When a neutral Sc atom interacting with a neutral Pt atom in vacuum (lowest electronic state found, head-on collision, by centre-of-mass energy) is calculated with scalar-relativistic r²SCAN (remark: not checked against measurements; lacks spin-orbit coupling, which matters here), the minimum interatomic separation R_min in a collision at 1 eV is 1.624 Å, the minimum interatomic separation R_min in a collision at 3 eV is 1.576 Å, the minimum interatomic separation R_min in a collision at 10 eV is 1.464 Å, the minimum interatomic separation R_min in a collision at 30 eV is 1.298 Å and the minimum interatomic separation R_min in a collision at 100 eV is 1.069 Å.
We ran scalar-relativistic LDA on a neutral Ni atom interacting with a neutral Bi atom in vacuum (lowest electronic state found, head-on collision, by centre-of-mass energy) (remark: not checked against measurements; lacks spin-orbit coupling, which matters here) and found that its minimum interatomic separation R_min in a collision at 1 eV is 1.789 Å, its minimum interatomic separation R_min in a collision at 3 eV is 1.722 Å, its minimum interatomic separation R_min in a collision at 10 eV is 1.581 Å, its minimum interatomic separation R_min in a collision at 30 eV is 1.387 Å, its minimum interatomic separation R_min in a collision at 100 eV is 1.138 Å and its minimum interatomic separation R_min in a collision at 300 eV is 0.905 Å.